Crystal, System, Method, Remark, QCC C_Q for Zn-67 [MHz]
a-InZnO (In:Zn = 1:3), "Zn atom (bonded to 4 O at 1.93 to 2.34 Å), undefected host, quenched structure no. 2", HSE06 on r²SCAN geometries, such values missed their lab check; a learned potential made the glass, 45.2